Computed values

Within hybrid DFT (HSE06), BaCa5O6 (space group C2/m, No. 12) ((001)-plane biaxial strain: +3%) is found to have a V/N of 16 Å3/atom.
Within DFT (r2SCAN), Cd5Mg3S7Te (space group Cm) is found to have a V/N of 25 Å3/atom.